First-principles data

With transition-state theory on r²SCAN+rVV10 (no better than guessing on published processes), we obtain for the initial uptake of bis(ethylcyclopentadienyl)ruthenium after the inhibitor butylphosphonic acid (100 Pa; a full layer wherever it stays) on bare Ru(0001) versus hydroxylated monoclinic ZrO2(-111), with 4.5 bridging OH per nm² (precursor at 10 Pa) (remark: this method missed its lab check on sticking probabilities; first steps on ideal surfaces, not a film's selectivity; this approach missed its lab check on selectivity; uptake on Ru(0001) may be too low; uptake on ZrO2 may be too low) a log10[uptake rate on Ru(0001) / uptake rate on ZrO2] at 150 °C of -52.4 and a log10[uptake rate on Ru(0001) / uptake rate on ZrO2] at 250 °C of -42.4.